First-principles data

r2SCAN meta-GGA predicts that BaRu2O5F2 (space group C2, monoclinic) has a formation energy of -1.89 eV per atom. r2SCAN meta-GGA gives KCa9 (space group P4/mmm, tetragonal) a formation energy of 0.04 eV per atom. r2SCAN meta-GGA predicts that Mo2ReAlSi5 (space group I4mm, tetragonal) has a formation energy of -0.48 eV per atom. DFT (PBE) predicts that AgBaYTe3 (space group Cmcm, orthorhombic) has a formation energy of -1.28 eV per atom. r2SCAN+rVV10 gives CuGa2Se3Br (space group Cm, monoclinic) a formation energy of -0.65 eV per atom. DFT (PBE) gives Nb5Au2Si (space group I4/mcm, tetragonal) a formation energy of -0.29 eV per atom. Measurements on Ge2Sb2Te5 (P-3m1) find a formation enthalpy of -96.16 kJ/mol (layered tetradymite-like, 298 K, silver-saturated, extrapolated from 455-505 K, EMF of galvanic cells). vdW-DF3-opt2 predicts that hexagonal GST (space group P-3m1, trigonal) has a formation energy of -0.11 eV per atom. r2SCAN meta-GGA predicts that CsGaO2 (space group Ima2, orthorhombic) has a formation energy of -1.98 eV per atom. r2SCAN meta-GGA predicts that ReCoOs (space group Ama2, orthorhombic) has a formation energy of 0.01 eV per atom. r2SCAN meta-GGA predicts that B4CO4 (space group Cc, monoclinic) has a formation energy of -1.85 eV per atom. r2SCAN+U gives HgCrSiF6 (space group P4/m, tetragonal) a formation energy of -2.72 eV per atom. DFT (PBE) gives NiB2S2 (space group P3m1) a formation energy of -0.02 eV per atom. HSE06 hybrid DFT predicts that RaOs2O6 (space group Fd-3m, cubic) has a formation energy of -1.45 eV per atom. vdW-DF-cx predicts that LuOF (lutetium oxyfluoride) (space group P4/nmm, tetragonal) has a formation energy of -3.82 eV per atom. r2SCAN meta-GGA predicts that TiRuGe (space group Ima2, orthorhombic) has a formation energy of -0.72 eV per atom. r2SCAN+rVV10 predicts that SrGeP2 (space group I-42d, tetragonal) has a formation energy of -0.69 eV per atom.